{"formula": "Ta2NbSi6", "sg": "C222", "case": "(001) surface, 6.6 Å film", "xc": "DFT (r2SCAN)", "work function φ [eV]": 4.21}
{"formula": "marcasite iron ditelluride", "sg": "Pnnm, #58", "case": "(110) surface plane, thickness t = 11.9 Å", "xc": "RPBE", "remark": "doubtful", "work function φ [eV]": 4.63}